Computed values

trigonal KNaTeBr6 (#149) / PET-OMat-S (machine-learned potential) / softest optical mode frequency at q = 0 (negative if unstable) 15.52 1/cm